DFT results

[MACE-MPA-0 (machine-learned potential)] Ag3Au3Sn2 (P-6m2): G_Hill = 11.81 GPa, E_VRH = 33.67 GPa, elastic modulus C11 = 85.91 GPa, elastic modulus C12 = 67.18 GPa, elastic modulus C13 = 67.76 GPa, elastic modulus C33 = 95.62 GPa